First-principles data

tetragonal CuAlS2 (P-4m2, tetragonal)
functional: r2SCAN
energy above hull: 13 meV/atom
cohesive energy: 4.31 eV/atom
density: 3.50 g/cm³
experimental value: CuAlS2 (I-42d): density 3.45 g/cm³

BaY2MgO5 (Immm)
functional: r2SCAN
mean phonon frequency (Ba): 94 cm-1
mean phonon frequency (Y): 198 cm-1
mean phonon frequency (Mg): 363 cm-1
mean phonon frequency (O): 376 cm-1

monoclinic YCuMgTe3 (P21/m, monoclinic)
functional: r2SCAN with spin–orbit coupling
remark: The undoped crystal's own electrons and holes change the coefficient by 10 μV/K or more up to 10¹⁸ per cm³ at 600 K and up to 10¹⁹ at 900 K, and the second set's often at heavier doping and lower temperature too. Those values hang on the gap, and on giving electrons and holes the same relaxation time. r2SCAN usually makes a gap too narrow. HSE06 gives these bands a gap of 0.88 eV
undoped carriers of each sign (300 K): 4.3e+14 per cm³
undoped carriers of each sign (600 K): 2.1e+17 per cm³
undoped carriers of each sign (900 K): 2.4e+18 per cm³

tetragonal ZnAlBS4 (I-4, tetragonal), n-type carriers
functional: r2SCAN with spin–orbit coupling
Seebeck coefficient at 300 K (doping 1e+18 per cm³): -416 μV/K
Seebeck coefficient at 300 K (doping 1e+19 per cm³): -228 μV/K
Seebeck coefficient at 300 K (doping 1e+20 per cm³): -115 μV/K
Seebeck coefficient at 300 K (doping 1e+21 per cm³): -45 μV/K